DFT results

## ordered Si0.875Ge0.125 (P-43m)
r2SCAN results
crystal density: 2.739 g cm⁻³
mean nearest-neighbor separation: 2.362 angstrom
cell length a: 5.465 angstrom
mean bond length between the Ge site and its 4 nearest neighbours: 2.390 angstrom